Computed values

crystal, symmetry, functional, imaginary part of the interband dielectric function at 3 eV, imaginary part of the interband dielectric function at 5 eV
BiGa4, "Imma, no. 74", r²SCAN, 10, 2.3